We ran r2SCAN+rVV10 on a single Ni adatom on 3% biaxially tensile-strained Cu(100) (remark: not checked against measurements) and found that its surface migration energy by the hopping mechanism, easiest direction is 0.748 eV and its adatom–surface atom exchange barrier, E_ex is 0.505 eV.